DFT (r2SCAN) run on tetragonal GaNi₄La₂As₃ (P4̄m2) finished: R at λ = 450 nm = 41 %, R at λ = 550 nm = 45 %, R at λ = 633 nm = 42 %, R at λ = 650 nm = 40 %
DFT (r2SCAN) run on Ni2Be4Si (P63mc) finished: R at λ = 450 nm = 51 %, R at λ = 550 nm = 56 %, R at λ = 633 nm = 57 %, R at λ = 650 nm = 57 %